First-principles data

1. Co4Ni3Pt3 in Cmmm: DFT-HSE06 (remark: doubtful: it includes the strain energy of another functional's geometry) mixing enthalpy with respect to I4/mmm Co₂Pt₃ and I4/mmm Co₂Ni₃ -45.98 meV/atom